At the HSE06 hybrid DFT level, oxygen vacancy with incorporated chlorine near the interface between amorphous HfO2 and the amorphous SiO2 beneath it (at a depth of 2.7 Å in amorphous HfO2 from interface 1) (remark: one site in one model; this method missed its lab check) shows a thermodynamic transition level ε(+1/0) relative to the valence band maximum of amorphous HfO2 of 4.49 eV.

According to HSE06 on r²SCAN geometries, an O atom (bonded to 3 Zn; 2.81 Å from the defect) at interstitial H (charge -1; as a hydroxyl; nearest metals Ga at 2.5 Å, Zn at 2.6 Å, Zn at 2.7 Å, Zn at 2.8 Å and Ga at 2.8 Å) in amorphous Ga-Zn-O with Ga:Zn = 1:2 (remark: such values missed their lab check; a learned potential made the glass; metals trap two of the electrons, and in HSE06 such forms are almost never as stable as charge +1) has a C_Q (e²qQ/h) of ¹⁷O of 4.40 MHz.